{"formula": "NbMoSe4", "sg": "R3m, rhombohedral", "xc": "GFN1-xTB (tight binding)", "DOS near EF (about ±0.4 eV) [states/eV per atom]": 0.513}